Relaxed structures from a DFT study of gaseous VCp(OH); name: (cyclopentadienyl)(hydroxo)vanadium

They can include metastable forms and fragments. An ion may have rearranged or come apart. Learned potentials proposed many of the starting structures.

The neutral form of VCp(OH) (5 C, 6 H, 1 O and 1 V atoms, quartet), relaxed in ωB97X-D3(BJ):
13
pbc="F F F"
V -0.921 0.298 0.577
C 0.874 0.952 -0.656
C 1.349 0.232 0.474
C 0.861 -1.1 0.384
C 0.084 -1.204 -0.802
C 0.092 0.064 -1.445
H 1.069 2.002 -0.876
H 1.972 0.634 1.274
H 1.044 -1.9 1.102
H -0.434 -2.097 -1.153
H -0.418 0.314 -2.375
O -2.395 0.776 1.503
H -3.176 1.027 1.993

The cation of VCp(OH) (5 C, 6 H, 1 O and 1 V atoms, charge +1, triplet), relaxed in ωB97X-D3(BJ):
13
pbc="F F F"
V -0.888 0.276 0.582
C 0.846 0.953 -0.639
C 1.342 0.238 0.487
C 0.862 -1.1 0.404
C 0.071 -1.213 -0.774
C 0.058 0.057 -1.418
H 1.017 2.01 -0.856
H 1.963 0.649 1.285
H 1.052 -1.896 1.128
H -0.454 -2.109 -1.112
H -0.478 0.306 -2.337
O -2.336 0.845 1.311
H -3.055 0.985 1.938

The anion of VCp(OH) (5 C, 6 H, 1 O and 1 V atoms, charge -1, quintet), relaxed in ωB97X-D3(BJ):
13
pbc="F F F"
V -1.207 0.234 0.329
C 0.771 0.978 -0.678
C 1.135 0.302 0.52
C 0.751 -1.057 0.386
C 0.165 -1.229 -0.901
C 0.182 0.029 -1.56
H 0.915 2.04 -0.885
H 1.582 0.759 1.405
H 0.866 -1.833 1.145
H -0.239 -2.158 -1.304
H -0.213 0.237 -2.555
O -1.876 0.787 2.038
H -2.83 0.911 2.061
